Task: estimate the r2SCAN+U shifted to the HSE06 gap result for CeKMo<sub>2</sub>O<sub>8</sub> in P-3m1.
Answer: direct-transition absorption onset at α = 1 × 10⁴ cm⁻¹ 6.23 eV, computed absorption edge offset above E<sub>g</sub> 3.21 eV, direct-transition absorption onset at α = 10 × 10⁴ cm⁻¹ 6.34 eV, direct optical absorption coefficient α at λ = 589 nm 0.00 per μm and ideal solar cell efficiency for a 0.5 μm thick absorber with direct absorption only 0.6 %

Q: What does r2SCAN+rVV10 give for C<sub>20</sub>H<sub>36</sub>N<sub>4</sub>O<sub>10</sub> in P-1?
A: The second-order elastic constant C<sub>24</sub> is 1.4 GPa, the second-order elastic constant C<sub>25</sub> is -4.7 GPa, the second-order elastic constant C<sub>26</sub> is -9.2 GPa, the second-order elastic constant C<sub>34</sub> is -3.4 GPa, the second-order elastic constant C<sub>35</sub> is -21.8 GPa and the second-order elastic constant C<sub>36</sub> is -7.0 GPa.

Q: What does r2SCAN give for AsCu<sub>5</sub>Pd<sub>6</sub> in Immm?
A: The mean imaginary part of the interband dielectric function from 800 to 2500 nm is 41.

Q: What does r2SCAN+rVV10 give for La<sub>6</sub>OP<sub>3</sub>S<sub>2</sub> in C2/m?
A: The computed electronic band gap is 0.00 eV.

Task: estimate the r2SCAN+rVV10 result for C18H20N8O2Pt in P-1.
Answer: electric field gradient V<sub>zz</sub> at O -16.6 ×10²¹ V/m², EFG asymmetry parameter η at the O site 0.92, O quadrupolar coupling magnitude 10.3 MHz and highest ν<sub>NQR</sub>(O) 2.76 MHz

Task: estimate the r2SCAN result for Ca<sub>2</sub>PtSi<sub>2</sub> in C2/m.
Answer: CIELAB lightness 74, a* value 0.00, yellowness (b*) 11 and CIELAB chroma C* 11

Task: estimate the r2SCAN+rVV10 result for alpha-O<sub>3</sub>TeTl<sub>2</sub>.
Answer: average net Bader charge per Tl atom 0.72 e, average net Bader charge per Te atom 2.25 e and average net Bader charge per O atom -1.23 e

Q: What does r2SCAN give for BaCu<sub>5</sub>P<sub>2</sub>Pd in P4/mmm?
A: The Ba 5d partial density of states at the Fermi level per eV per Ba atom is 0.24, the Pd 4d partial density of states at the Fermi level per eV per Pd atom is 0.30, the Cu 3d partial density of states at the Fermi level per eV per Cu atom is 0.20 and the P 3p partial density of states at the Fermi level per eV per P atom is 0.53.

Task: estimate the r2SCAN result for Hf4Co2AsP in Pm.
Answer: N(E<sub>F</sub>) including spin-orbit coupling 0.58 per eV per atom

Task: estimate the r2SCAN result for Pt<sub>2</sub>SiSr in P6<sub>2</sub>22 (remark: metallic, and in good metals electrons carry most of the heat).
Answer: κ<sub>el</sub> at 300 K from the Wiedemann–Franz relation 12 W m-1 K-1, K/μ 3.07, P-wave velocity V<sub>P</sub> 4.07 km s⁻¹, transverse sound velocity 1.94 km s⁻¹, average elastic wave velocity v<sub>m</sub> 2.18 km s⁻¹, T<sub>Debye</sub> 238 K and κ<sub>L</sub>,min 0.60 W m-1 K-1

Q: What does r2SCAN+U give for Ca<sub>2</sub>O<sub>4</sub>Pu in Pbam?
A: The magnetic moment is 0.00 Bohr magnetons per atom.

Q: What does r2SCAN give for Na<sub>6</sub>Sn<sub>2</sub>Zn in C2/m?
A: The bulk modulus is 18 GPa.

Task: estimate the r2SCAN result for BeCaN<sub>4</sub>Pu<sub>2</sub> in Cmcm.
Answer: average net Bader charge per Ca atom 1.52 e, average net Bader charge per Be atom 1.68 e, average net Bader charge per Pu atom 1.99 e and average net Bader charge per N atom -1.80 e

Task: estimate the r2SCAN result for Ag<sub>4</sub>ScZr in P4/mmm.
Answer: fractional change in magnetic moment per fractional change in volume 0.68 and K 109 GPa

Task: estimate the r2SCAN+U result for Ba<sub>2</sub>O<sub>6</sub>PrW in C2/m.
Answer: net magnetic moment excluding 4f moments 0.00 μB per formula unit

Q: What does r2SCAN give for B<sub>2</sub>Co<sub>2</sub>N<sub>3</sub>Y<sub>3</sub> in I4/mmm?
A: The worst-axis ρ<sub>0λ</sub> is 66.8 ×10⁻¹⁶ Ω m² and the spin polarisation of the current is 6 %.